DFT results

α-cristobalite SiO2(101) at a coverage of 4.9 NH2 nm⁻², band of the umbrella of CH3 bonded to N (3 modes per cell) at the reacting site after the step N-H* + Hf(NEtMe)4 → N-Hf(NEtMe)3* + HNEtMe, 1.6 nm² cell | r²SCAN+rVV10 (remark: not checked against measurements; one of several forms of this termination; the product may have lower forms) | IR intensity per cell with the field normal to the surface: 0.9 km/mol
clean Si(001)-2×1, band of the antisymmetric deformation of GeH3 bonded to Si (2 modes per cell) at the reacting site after the step GeH4(g) → GeH3* + H* (at the two atoms of one dimer (bare Si and bare Si)), 2.4 nm² cell | rev-vdW-DF2 (remark: not checked against measurements; the product may have lower forms) | IR intensity per cell with the field normal to the surface: 3.0 km/mol